trisilylamine adsorbed on hydroxylated anatase TiO2(001), with 4.7 terminal OH per nm², coverage 0.78 per nm², intact | r2SCAN+rVV10 (remark: the real surface's reconstruction is left out) | shortest N(adsorbate)-Ti(surface) bond length: 2.26 Å | shortest H(adsorbate)-Ti(surface) bond length: 1.93 Å | shortest Si(adsorbate)-O(surface) bond length: 1.68 Å | maximum change in Si–N bond length upon adsorption: 0.181 Å | maximum change in Si–H bond length upon adsorption: 0.171 Å